Calculated properties

TiNiIrAl (F-43m) by r2SCAN → average volume per atom 14 Å³/atom